Simulation summary

Formula  Symmetry  System  Functional  Remark  Formation energy [eV/atom]
BaNbF₆  Fm-3m, cubic  -  SOGGA  -  -3.28
Sc₃IrZn₂  I4/mmm, tetragonal  I4/mmm order with 67% unlike pairs  r²SCAN  -  -0.69
Ba₂CaB₂Se₆  C2/m, monoclinic  -  r²SCAN  -  -1.37
Sn₂Ge₃SSe₄  R3m, rhombohedral  -  LDA  doubtful: it includes the strain energy of another functional's geometry  -0.36
Pb₂CdSnSe₄  Cmmm, orthorhombic  -  AM05  doubtful: it includes the strain energy of another functional's geometry  -0.46
LiTlO  Pmmn, orthorhombic  -  LDA  doubtful: it includes the strain energy of another functional's geometry  -1.39
Ag3Rh3Cu6Al4  Cm  -  vdW-DF2  doubtful: it includes the strain energy of another functional's geometry  -0.16
Al₄SiS₄  Cc, monoclinic  -  PBEsol  -  -0.37
HfTa3Si2Ge2  Pm  -  rev-vdW-DF2  -  -0.31
C₇H₆P₂  P2₁, monoclinic  -  LDA  doubtful: it includes the strain energy of another functional's geometry  0.09
Mn₂GaS₄  Fd-3m, cubic  -  MACE-MPA-0 (machine-learned potential)  not the ground state  -0.62
Sr3Sc4O9  R3  -  HSE06  -  -3.42
Re₃Se₂Te₄  P3m1, trigonal  -  rev-vdW-DF2  -  0.15
Sr4Mg4Ga3Sn  Pm  -  r²SCAN  -  -0.43
BaNb₆O₁₆  Amm2, orthorhombic  -  HSE06  -  -2.81
Cs₅AuAs₂  R-3m, rhombohedral  -  r²SCAN  -  -0.54